{"compound": "wurtzite AlN", "space_group": "P63mc", "system": "Pt on Al's site, charge +2, spin 1/2, about Cs symmetry", "method": "PBEsol on HSE06 geometries", "combined contribution of all aluminum atoms to the net spin magnetisation [electrons]": 0.07, "combined contribution of all nitrogen atoms to the net spin magnetisation [electrons]": 0.56, "combined contribution of all platinum atoms to the net spin magnetisation [electrons]": 0.38}